Computed values

At the r2SCAN meta-GGA level, LiLu2Ir (space group Fm-3m) shows a L* of 67, an a* (CIELAB colour) of 0.00, a b* (CIELAB color) of 0.00 and a CIE 1976 a,b chroma of 0.00.
At the r2SCAN meta-GGA level, SrCuGa (space group P-62m, hexagonal) shows a L* of 80, an a* (CIELAB colour) of 4, a b* (CIELAB color) of 5 and a CIE 1976 a,b chroma of 6.
According to r2SCAN meta-GGA, LiMg4PdAu2 (space group R-3m) has a L* of 83, an a* (CIELAB colour) of 15, a b* (CIELAB color) of 2 and a CIE 1976 a,b chroma of 15.
According to r2SCAN meta-GGA, Ti3Ni4Si4 (space group Immm, orthorhombic) has a L* of 78, an a* (CIELAB colour) of -1, a b* (CIELAB color) of 6 and a CIE 1976 a,b chroma of 6.
At the r2SCAN meta-GGA level, BaPd5Ge2 (space group Immm) shows a L* of 78, an a* (CIELAB colour) of 1, a b* (CIELAB color) of 1 and a CIE 1976 a,b chroma of 2.
According to r2SCAN meta-GGA, Pd3Ag3Au2 (space group Immm, orthorhombic) has a L* of 80, an a* (CIELAB colour) of 1, a b* (CIELAB color) of 6 and a CIE 1976 a,b chroma of 6.
According to r2SCAN+rVV10, Y6ZnTe5 (space group C2/m) has a L* of 60, an a* (CIELAB colour) of 2, a b* (CIELAB color) of 8 and a CIE 1976 a,b chroma of 8.
At the r2SCAN meta-GGA level, TaCo4Pd (space group F-43m, cubic) shows a L* of 79, an a* (CIELAB colour) of 4, a b* (CIELAB color) of -2 and a CIE 1976 a,b chroma of 4.
According to r2SCAN meta-GGA, ordered ZnGa0.25Al1.75 (space group P-3m1, trigonal) has a L* of 94, an a* (CIELAB colour) of 0.00, a b* (CIELAB color) of -1 and a CIE 1976 a,b chroma of 1.
According to r2SCAN meta-GGA, MgPdCu (space group Cm) has a L* of 83, an a* (CIELAB colour) of 1, a b* (CIELAB color) of 6 and a CIE 1976 a,b chroma of 6.
At the r2SCAN meta-GGA level, CoIr (space group I41/amd) shows a L* of 85, an a* (CIELAB colour) of -1, a b* (CIELAB color) of -5 and a CIE 1976 a,b chroma of 5.
At the r2SCAN meta-GGA level, Sc4Pd15In (space group P4/mmm, tetragonal) shows a L* of 81, an a* (CIELAB colour) of -3, a b* (CIELAB color) of -7 and a CIE 1976 a,b chroma of 8.
At the r2SCAN meta-GGA level, Hf5ZnSn3 (space group P63/mcm) shows a L* of 75, an a* (CIELAB colour) of -3, a b* (CIELAB color) of 3 and a CIE 1976 a,b chroma of 5.
At the r2SCAN meta-GGA level, SrNi4Ga2 (space group I4/mcm, tetragonal) shows a L* of 77, an a* (CIELAB colour) of 1, a b* (CIELAB color) of 7 and a CIE 1976 a,b chroma of 7.
At the r2SCAN meta-GGA level, YPt5Ge2 (space group Immm, orthorhombic) shows a L* of 79, an a* (CIELAB colour) of 0.00, a b* (CIELAB color) of 4 and a CIE 1976 a,b chroma of 4.
At the r2SCAN meta-GGA level, HoRhZn (space group Pnma, orthorhombic) shows a L* of 80, an a* (CIELAB colour) of 0.00, a b* (CIELAB color) of 2 and a CIE 1976 a,b chroma of 2.